DFT results

Calculations on ordered Zn0.5Hg0.5Se (P-6m2) with PBE+D3(BJ) yield a ΔEf of -0.18 eV atom⁻¹.